[LAK ΔSCF on r2SCAN geometries] amorphous In-Ga-Zn oxide (In:Ga:Zn = 10:1:1), In atom (neighbours O at 2.03, 2.08, 2.10 and 2.12 Å; nearest metal In at 3.22 Å; 2.25 Å from the defect) at an O vacancy (charge +2; the missing O was bonded to 4 In; nearest metals In at 2.2 Å, In at 2.4 Å, In at 2.7 Å, In at 2.8 Å and In at 3.5 Å) (remark: not checked against measurements; a learned potential made the glass; without the cell's charged background, about 0.2 eV higher per unit of positive charge): In 3d chemical shift in binding energy, referenced to the average of all In sites in the defect-free film = 0.67 eV
[HSE06 ΔSCF on r2SCAN geometries] amorphous InGaZnO_x (In/Ga/Zn molar ratio 2/1/3), In atom (neighbours O at 2.09, 2.21, 2.21, 2.23 and 2.37 Å; H at 1.88 Å; nearest metal Zn at 2.95 Å; 1.88 Å from the defect) at an O vacancy holding one H (charge -1; as H on metal; the missing O was bonded to 2 In, 1 Ga and 1 Zn; nearest metals In at 2.0 Å, In at 2.2 Å, Zn at 2.5 Å, Ga at 3.0 Å and Zn at 3.1 Å) (remark: not checked against measurements; a learned potential made the glass; metals trap two of the electrons, and in HSE06 such forms are almost never as stable as charge +1; without the cell's charged background, about 0.2 eV higher per unit of positive charge): In 3d chemical shift in binding energy, referenced to the average of all In sites in the defect-free film = 0.06 eV
[LAK ΔSCF on r2SCAN geometries] amorphous InGaZnO_x (In/Ga/Zn molar ratio 1/4/1), In atom (with a share of the trapped electrons; neighbours O at 2.11, 2.30, 2.44 and 2.55 Å; nearest metal Ga at 2.75 Å; 3.47 Å from the defect) at interstitial H (charge -1; as a hydroxyl; nearest metals Ga at 2.5 Å, Zn at 2.7 Å, In at 2.7 Å, Ga at 3.0 Å and In at 3.0 Å) (remark: not checked against measurements; a learned potential made the glass; it may ionize in a larger cell; metals trap two of the electrons, and in HSE06 such forms are almost never as stable as charge +1; includes a lasting rearrangement of the glass; without the cell's charged background, about 0.2 eV higher per unit of positive charge): In 3d chemical shift in binding energy, referenced to the average of all In sites in the defect-free film = -0.71 eV
[LAK ΔSCF on r2SCAN geometries] amorphous In-Ga-Zn oxide (In:Ga:Zn = 2:1:2), In atom (neighbours O at 2.16, 2.25, 2.31, 2.33 and 2.34 Å; H at 1.87 Å; nearest metal Zn at 2.88 Å; 1.87 Å from the defect) at an O vacancy holding one H (charge -1; as H on metal; the missing O was bonded to 1 In, 1 Ga and 1 Zn; nearest metals Ga at 1.8 Å, Zn at 1.9 Å, Zn at 2.5 Å, In at 2.7 Å and Ga at 3.6 Å) (remark: not checked against measurements; a learned potential made the glass; it may ionize in a larger cell; metals trap two of the electrons, and in HSE06 such forms are almost never as stable as charge +1; without the cell's charged background, about 0.2 eV higher per unit of positive charge): In 3d chemical shift in binding energy, referenced to the average of all In sites in the defect-free film = -0.05 eV
[r2SCAN ΔSCF] amorphous In-Zn oxide (In:Zn = 2:1), In atom (neighbours O at 2.09, 2.11, 2.11, 2.16 and 2.36 Å; H at 1.98 Å; nearest metal Zn at 3.31 Å; 1.95 Å from the defect) at an O vacancy holding one H (charge +1; as H on metal; the missing O was bonded to 3 In and 1 Zn; nearest metals In at 1.9 Å, In at 2.3 Å, In at 2.3 Å, Zn at 2.7 Å and In at 3.3 Å) (remark: not checked against measurements; a learned potential made the glass; without the cell's charged background, about 0.2 eV higher per unit of positive charge): In 3d chemical shift in binding energy, referenced to the average of all In sites in the defect-free film = -0.37 eV
[r2SCAN ΔSCF] amorphous InGaZnO_x (In/Ga/Zn molar ratio 1/1/4), metal with a share of the trapped electrons at an O vacancy (charge 0) (remark: not checked against measurements; a learned potential made the glass; some sites may ionize in a larger cell): In 3d binding energy minus its mean value in the defect-free film (averaged over 8 In sites) = -0.39 eV, In 3d CLS (min. of 8 In sites, site BE minus average In BE in the defect-free film) = -0.82 eV, shift in In 3d core-electron binding energy (ΔCEBE) from the In average of the film without defects, maximum of 8 indium sites = 0.22 eV, 1σ spread of the In 3d core-level binding-energy shift over 8 sites where that atom is In = 0.30 eV
[PBEsol ΔSCF on HSE06 geometries] amorphous HfO2 on amorphous In3GaZn2O8, In atom (bonded to 5 O at 2.00 to 2.28 Å; 3.6 Å from the defect's centre; 2.9 Å into the amorphous In3GaZn2O8 from the interface) at N on O's site with added H (charge +5; spin moment 1 μB; 1.8 Å into the amorphous In3GaZn2O8 from the interface) in a stack (remark: atoms' shifts narrowly missed their lab check; one small model of the interface; the mean of any spin-split line; includes a wider rearrangement of the stack; atoms move off their sites): In 3d BE shift vs. the same atom without the defect = 0.90 eV
[HSE06 ΔSCF on r2SCAN geometries] amorphous InGaZnO_x (In/Ga/Zn molar ratio 3/1/2), In atom (neighbours O at 2.06, 2.11, 2.17 and 2.19 Å; H at 1.81 Å; nearest metal Zn at 3.01 Å; 1.81 Å from the defect) at an O vacancy holding one H (charge -1; as H on metal; the missing O was bonded to 3 In; nearest metals In at 1.9 Å, In at 2.2 Å, In at 2.2 Å, Zn at 3.5 Å and Zn at 3.5 Å) (remark: not checked against measurements; a learned potential made the glass; it may ionize in a larger cell; metals trap two of the electrons, and in HSE06 such forms are almost never as stable as charge +1; includes a lasting rearrangement of the glass; without the cell's charged background, about 0.2 eV higher per unit of positive charge): In 3d chemical shift in binding energy, referenced to the average of all In sites in the defect-free film = -0.22 eV